First-principles data

interstitial O near the interfaces of SiO$_2$ on 4H-SiC(0001) and (000-1) (0.7 Å into the amorphous SiO2 from interface 1, the Si face, (0001), of 4H-SiC against SiO2, bonded to 1 C + 1 Si at charge +2, bonded to 1 Si at charge -2) was studied in HISS (remark: one site in one model; one charge is only metastable; the same calculation in HSE06 missed its lab check), where its defect level (0/-1) above E$_V$ of 4H-SiC equals 4.26 eV, its defect level (0/-2) above E$_V$ of 4H-SiC equals 4.04 eV and its defect level (-1/-2) above E$_V$ of 4H-SiC equals 3.83 eV.